| Formula | Space group | System | Theory | Optical absorption coefficient α at 486 nm [per μm] | Theoretical maximum solar cell efficiency for a film 500 nm thick [%] | Independent-particle electronic dielectric constant |
|---|---|---|---|---|---|---|
| Ag₂ZnP₂O₇ | P4₂/mnm, No. 136 | gap: own, wavelength: 486, thickness: 500 | r2SCAN with independent particles and r2SCAN's gap | 0.00 | 1.3 | 3.16 |